Computed values

* amorphous InGaZnO4 of low density (5.53 g/cm³), O atom (bonded to 3 In; 3.44 Å from the defect) at interstitial H (charge -1; as a hydroxyl; nearest metals Ga at 2.4 Å, In at 2.8 Å, In at 2.8 Å, Ga at 2.9 Å and Zn at 2.9 Å): LAK on r²SCAN geometries (remark: such values missed their lab check; a learned potential made the glass; it may ionize in a larger cell; metals trap two of the electrons, and in HSE06 such forms are almost never as stable as charge +1; includes a lasting rearrangement of the glass) ¹⁷O quadrupole coupling constant (C_Q) 4.40 MHz
* amorphous In-Ga-Zn oxide (In:Ga:Zn = 2:3:1), O atom (bonded to 2 In and 1 Ga; 2.00 Å from the defect) at an O vacancy holding two H (charge +2; as one H on metal and a hydroxyl; the missing O was bonded to 2 In, 1 Ga and 1 Zn; nearest metals Ga at 1.8 Å, In at 2.2 Å, Zn at 2.5 Å, In at 2.5 Å and In at 3.6 Å): HSE06 on r²SCAN geometries (remark: such values missed their lab check; a learned potential made the glass) ¹⁷O quadrupole coupling constant (C_Q) 5.34 MHz
* amorphous InGaZnO_x (In/Ga/Zn molar ratio 3/1/1), O atom (bonded to 2 In and 1 Ga; 2.70 Å from the defect) at interstitial H (charge -1; as H on metal; nearest metals Ga at 1.6 Å, Ga at 2.1 Å, Ga at 3.1 Å, In at 3.2 Å and In at 3.2 Å): r2SCAN (remark: such values missed their lab check; a learned potential made the glass; usually not the lowest form at this charge) ¹⁷O quadrupole coupling constant (C_Q) 4.76 MHz, quadrupolar asymmetry parameter η_Q 0.39
* amorphous In-Zn oxide (In:Zn = 1:1), O atom (bonded to 4 In at 2.14 to 2.24 Å), defect-free, quenched sample 2: LAK on r²SCAN geometries (remark: such values missed their lab check; a learned potential made the glass) ¹⁷O quadrupole coupling constant (C_Q) -1.96 MHz